First-principles data

According to r²SCAN, H interstitial at the Si-core 90° Shockley partial dislocation in carborundum (SiC) [F-43m] (Burgers vector 1/6⟨112⟩, line along ⟨110⟩, glide plane (111), core structure: glide set, with the double-period reconstruction, one defect per 12.3 Å of line) has a nearest-neighbour distance of H in the bulk, charge state +1 of 1.11 Å and a Löwdin atomic charge on H in the bulk (q = +1) of 0.27 e.